{"compound": "gas-phase dissociative ionization e⁻ + LaCl3(SMe2) → LaCl2(SMe2) + Cl⁺ + 2 e⁻", "method": "CCSD(T)//ωB97X-D3(BJ)", "remark": "not checked against measurements", "Eth (thermochemical, 0 K) [eV]": 18.45}
{"compound": "the gas-phase dissociative ionization e⁻ + MgCl(SMe) → MgCl + SMe⁺ (rearranged) + 2 e⁻", "method": "B2GP-PLYP-D3(BJ)//ωB97X-D3(BJ)", "remark": "not checked against measurements", "Eth (thermochemical, 0 K) [eV]": 11.02}
{"compound": "the gas-phase dissociative ionization e⁻ + Zr(NH2)(NMe2) → Zr(NH2) + NMe2⁺ (rearranged) + 2 e⁻", "method": "CCSD(T)//ωB97X-D3(BJ)", "remark": "not checked against measurements; a ground state's spin is unsure", "Eth (thermochemical, 0 K) [eV]": 9.53}
{"compound": "gas-phase dissociative electron attachment e⁻ + GaCl2(iPr-amd) → GaCl2 + iPr-amd⁻", "system": "iPr-amd: N,N'-diisopropylacetamidinato", "method": "ωB97M-V//ωB97X-D3(BJ)", "remark": "not checked against measurements", "Eth (thermochemical, 0 K) [eV]": 2.37}
{"compound": "gas-phase dissociative electron attachment e⁻ + Nb(O)H(OiPr)2 → NbH(OiPr)2 + O⁻", "method": "r2SCAN-D4//ωB97X-D3(BJ)", "remark": "not checked against measurements", "Eth (thermochemical, 0 K) [eV]": 6.28}
{"compound": "dissociative electron ionisation of an isolated WOCl4(AsH3) molecule into WCl4(AsH3)⁺, atomic oxygen and 2 outgoing electrons", "method": "CCSD(T)//ωB97X-D3(BJ)", "remark": "not checked against measurements; some of this molecule's thresholds have a large triples correction", "Eth (thermochemical, 0 K) [eV]": 13.66}
{"compound": "gas-phase dissociative electron attachment e⁻ + RhCp(PH3) → Rh(PH3)⁻ + Cp", "method": "CCSD(T)//ωB97X-D3(BJ)", "remark": "not checked against measurements; a ground state's spin is unsure", "Eth (thermochemical, 0 K) [eV]": 2.71}
{"compound": "gas-phase dissociative electron attachment e⁻ + SiF3(hmds) → SiF2(hmds)⁻ + F", "system": "hmds: bis(trimethylsilyl)amido", "method": "PBE0-D3(BJ)//ωB97X-D3(BJ)", "remark": "not checked against measurements", "Eth (thermochemical, 0 K) [eV]": 4.95}
{"compound": "gas-phase ion-pair formation e⁻ + GaH2(NMe2) → GaH2⁻ + NMe2⁺ (rearranged) + e⁻", "method": "B2GP-PLYP-D3(BJ)//ωB97X-D3(BJ)", "remark": "not checked against measurements", "Eth (thermochemical, 0 K) [eV]": 8.18}
{"compound": "gas-phase dissociative ionization e⁻ + NbF5(NCMe) → NbF5⁺ + MeCN + 2 e⁻", "system": "NCMe: acetonitrile", "method": "r2SCAN-D4//ωB97X-D3(BJ)", "remark": "not checked against measurements", "Eth (thermochemical, 0 K) [eV]": 14.05}
{"compound": "electron-attachment-induced C2H4 loss from gas-phase Cr(C2H4)(CO)5 giving Cr(CO)5⁻", "method": "PBE0-D3(BJ)//ωB97X-D3(BJ)", "remark": "not checked against measurements", "Eth (thermochemical, 0 K) [eV]": -1.04}
{"compound": "the gas-phase dissociative ionization e⁻ + Mo(NCMe)2 → Mo(NCMe)⁺ (rearranged) + MeCN + 2 e⁻", "system": "NCMe: acetonitrile", "method": "r2SCAN-D4//ωB97X-D3(BJ)", "remark": "not checked against measurements", "Eth (thermochemical, 0 K) [eV]": 7.71}
{"compound": "the gas-phase ion-pair formation e⁻ + Fe(CO)4(PMe3) → Fe(CO)4⁻ + PMe3⁺ + e⁻", "method": "ωB97M-V//ωB97X-D3(BJ)", "remark": "not checked against measurements; the double hybrid and the other functionals disagree", "Eth (thermochemical, 0 K) [eV]": 7.72}
{"compound": "gas-phase ion-pair formation e⁻ + Y(NH2)(NEtMe)2 → Y(NH2)(NEtMe)⁻ + NEtMe⁺ (rearranged) + e⁻", "method": "B2GP-PLYP-D3(BJ)//ωB97X-D3(BJ)", "remark": "not checked against measurements", "Eth (thermochemical, 0 K) [eV]": 8.08}
{"compound": "gas-phase dissociative electron attachment e⁻ + Hf(allyl)(NMe2)3 → Hf(allyl)(NMe2)2 + NMe2⁻", "method": "PBE0-D3(BJ)//ωB97X-D3(BJ)", "remark": "not checked against measurements", "Eth (thermochemical, 0 K) [eV]": 2.94}
{"compound": "gas-phase dissociative ionization e⁻ + La(NH2)(OEt)2 → La(OEt)2 + NH2⁺ + 2 e⁻", "method": "PBE0-D3(BJ)//ωB97X-D3(BJ)", "remark": "not checked against measurements", "Eth (thermochemical, 0 K) [eV]": 14.79}